Within mBEEF, NaCuC2 in P4/mmm (+1% uniaxial strain along [100]) is found to have an atomic volume of 17.5 A^3/atom. ZrNbTa2Ge2 in P4mm was studied in TM, where its formation energy equals -0.58 eV per atom. Be3CdSeTe3 in R3m was studied in r2SCAN meta-GGA, where its lowest zone-centre optic mode frequency (negative when imaginary) equals 33.78 1/cm, its mean high-frequency relative permittivity equals 6.905 and its n_avg (long-wavelength limit, mean over directions) equals 2.628. Within PET-MAD-S 1.6 (machine-learned potential), Ga5Sb3Te3 in Pmm2 is found to have a compression modulus of 36 GPa. ScZnAg2 in P4mm was studied in HSE06 hybrid DFT, where its formation energy equals -0.18 eV per atom. AgCu2Pt in P-6m2 was studied in r2SCAN meta-GGA, where its atomic volume equals 14.1 A^3/atom. Within GGA-PBEsol, NaBa4B3N6 in Im-3m (remark: without LO-TO splitting) is found to have a top zone-centre optical mode of 1636 1/cm. Within HSE06 hybrid DFT, PdCuZnAl in F-43m (remark: without LO-TO splitting) is found to have a top zone-centre optical mode of 257 1/cm. Within HSE06 hybrid DFT, Ti4AuIn3 in P4/mmm is found to have a formation energy of -0.24 eV per atom. MgBe5S2Te4 in P3m1 was studied in GGA-PBEsol (remark: doubtful), where its mean high-frequency relative permittivity equals 6.796 and its n_avg (long-wavelength limit, mean over directions) equals 2.607. Ti4Ru in I4/m was studied in AM05 (remark: doubtful: it includes the strain energy of another functional's geometry), where its formation energy equals -0.30 eV per atom. Rb2K2Sr3CaBi4 in Fmm2 was studied in r2SCAN meta-GGA (remark: doubtful), where its orientationally averaged effective hole mass (harmonic average) equals 1.080 m₀.